Calculated properties

Task: estimate the PBE result for W3MoSe5STe2 in Pm (remark: doubtful).
Answer: conduction-band effective mass 0.71 m_e

Task: estimate the PBEsol result for a Nb2WMo2(0001) slab in No. 166 (d_slab = 4.6 Å).
Answer: avg. NN distance rNN 2.487 Å, vertical distance between the film's topmost and bottommost nuclei 3.162 Å and shortest interatomic distance 2.425 Å

Q: What does PBEsol give for Bi_Ge (next to 3 Ge and 1 Si) in Ge3Si2C in No. 156 (substitution level 1/12)?
A: The a-axis lattice constant is 3.748 Å, the unit-cell parameter c is 9.318 Å, the average distance from the dopant site to its 4 nearest neighbors is 2.621 Å and the relative variation of the volume per atom is 3.243 %.

Task: estimate the PBEsol result for In3AsSb2 in No. 119.
Answer: a-axis lattice constant 4.520 Å, unit-cell parameter c 19.07 Å, volumetric mass density 5.652 g/cm³, avg. NN distance rNN 2.743 Å and shortest interatomic distance 2.683 Å